Simulation summary

optB86b-vdW gives CaGaSiY (Amm2) a density of states within about 0.2 eV of the Fermi level of 0.658 states/eV per atom.
PBEsol gives InNV2 (P63/mmc) a density of states within about 0.2 eV of the Fermi level of 0.768 states/eV per atom, a shear modulus (Hill average) of 92.11 GPa, a Young's modulus (Hill average) of 234.5 GPa, an elastic constant C11 of 282.7 GPa, an elastic constant C12 of 103.0 GPa and an elastic constant C13 of 123.1 GPa.
rMS-RPBEl gives AuTaZn4 (P6/mmm) a density of states within about 0.2 eV of the Fermi level of 0.395 states/eV per atom.
r2SCAN+D3(BJ)-ATM predicts that C15 TaV2 (Fd-3m) (+0.8% biaxial strain in the (111) plane) has a density of states within about 0.2 eV of the Fermi level of 1.504 states/eV per atom, an energy relative to the unstrained cell of 0.615 meV/atom and a mean in-plane stress, positive in tension of 1.260 GPa.
LDA predicts that AgAl3Ti4 (Pmmm) has a density of states within about 0.2 eV of the Fermi level of 0.955 states/eV per atom.
AM05 gives As2Ni2Sr (I4/mmm) (remark: doubtful: it relaxed to a cell whose proportions differ from the given one's by over 8%) a density of states within about 0.2 eV of the Fermi level of 0.538 states/eV per atom.
HSE06 predicts that AgBaGe3 (I4mm) has a density of states within about 0.2 eV of the Fermi level of 0.172 states/eV per atom.
PBEsol gives CGe6Sn (P3m1) (under uniaxial strain of +2.25% in the [0001] direction) a density of states within about 0.2 eV of the Fermi level of 0.279 states/eV per atom, an energy relative to the unstrained cell of 4.979 meV/atom and a uniaxial stress, positive in tension of 3.170 GPa.
WC predicts that Sc3O (P6322) has a density of states within about 0.2 eV of the Fermi level of 1.445 states/eV per atom.
HSE06 gives LaZrC (Pmmn) a density of states within about 0.2 eV of the Fermi level of 0.740 states/eV per atom.
HSE06 gives Cu3S4Zr (P-43m) (remark: doubtful: the average over energy may be far from the value at the Fermi level itself, and can even change the other way) a density of states within about 0.2 eV of the Fermi level of 0.914 states/eV per atom.
M06-SX predicts that TaCu2Ga3 (P4/mmm) has a density of states within about 0.2 eV of the Fermi level of 0.223 states/eV per atom.
PBEsol gives Pd2Ta (Immm) (under biaxial strain of +1.2% in the (001) plane) (remark: doubtful: the average over energy may be far from the value at the Fermi level itself, and can even change the other way) a density of states within about 0.2 eV of the Fermi level of 0.597 states/eV per atom.
r2SCAN-L predicts that Ga2LaLuZr (I-4m2) has a density of states within about 0.2 eV of the Fermi level of 1.030 states/eV per atom.
AM05 predicts that ordered Ta0.75Nb0.25N (Pmm2) has a density of states within about 0.2 eV of the Fermi level of 0.050 states/eV per atom.
OFR2 gives F6FeMg (R-3) (under biaxial strain of +0.8% in the (0001) plane) a density of states within about 0.2 eV of the Fermi level of 0.599 states/eV per atom, a spin polarisation near the Fermi level of 100 % and a largest spin moment on one atom of 3.288 μB.
vdW-DF-cx gives MgTaAu2 (I4/mmm) (on the lattice of MgTaIr2) a density of states within about 0.2 eV of the Fermi level of 0.518 states/eV per atom and a mean Fermi velocity of 5.182 10⁵ m/s.
LDA gives Pt2AuZn3 (P4/mmm) (at 3 GPa) a density of states within about 0.2 eV of the Fermi level of 0.257 states/eV per atom.
HSE06 gives CaNiN (P42/mmc) a density of states within about 0.2 eV of the Fermi level of 0.369 states/eV per atom.
r²SCAN gives C5NbSi4 (P3m1) a density of states within about 0.2 eV of the Fermi level of 0.284 states/eV per atom.
SCAN predicts that Pt6AuAs (Fm-3m) has a density of states within about 0.2 eV of the Fermi level of 0.879 states/eV per atom.
r2SCAN+SOC predicts that Ca2Cu2In (Immm) has a density of states within about 0.2 eV of the Fermi level of 0.394 states/eV per atom.
PBEsol predicts that Ag2As3CuSr3 (R32) (at p = 2 GPa) has a density of states within about 0.2 eV of the Fermi level of 0.198 states/eV per atom.
HISS predicts that HgNiSi2Y (I-4m2) has a density of states within about 0.2 eV of the Fermi level of 0.176 states/eV per atom.
revTPSS predicts that C4GeSi3Sn2 (I-4m2) has a density of states within about 0.2 eV of the Fermi level of 0.141 states/eV per atom.
HISS predicts that B4Rh2Ta (Immm) (under uniaxial strain of +1.5% in the [001] direction) has a density of states within about 0.2 eV of the Fermi level of 0.166 states/eV per atom, an energy relative to the unstrained cell of 3.305 meV/atom and a uniaxial stress, positive in tension of 7.585 GPa.
r²SCAN gives AuIr3 (R-3m) (biaxially strained by +2% in the (0001) plane, cell otherwise fixed) a density of states within about 0.2 eV of the Fermi level of 0.919 states/eV per atom, a mean Fermi velocity of 5.259 10⁵ m/s, an energy relative to the unstrained cell of 26.23 meV/atom and a mean in-plane stress, positive in tension of 13.11 GPa.
mBEEF predicts that BaMgTl3 (I-4m2) has a density of states within about 0.2 eV of the Fermi level of 0.363 states/eV per atom.
r2SCAN+D3(BJ)-ATM predicts that GaOSc3 (P63/mmc) has a density of states within about 0.2 eV of the Fermi level of 0.987 states/eV per atom and an energy relative to the Pm-3m structure of 51.23 meV/atom.
r²SCAN predicts that ordered YP0.25Sb0.75 (Cmmm) has a density of states within about 0.2 eV of the Fermi level of 0.109 states/eV per atom, a shear modulus (Hill average) of 43.92 GPa, a Young's modulus (Hill average) of 108.7 GPa, a Poisson's ratio (Hill average) of 0.237, a longitudinal speed of sound in a polycrystal of 4.790 km/s and a transverse speed of sound in a polycrystal of 2.812 km/s.
r2SCAN+SOC gives PtFe2 (Fm-3m) a density of states within about 0.2 eV of the Fermi level of 0.780 states/eV per atom, a largest spin moment on one atom of 3.328 μB and a largest orbital moment on one atom, in size of 0.104 μB.
LDA gives InAl3N2P2 (Cm) (on the lattice of InAl3N2As2) a density of states within about 0.2 eV of the Fermi level of 0.070 states/eV per atom.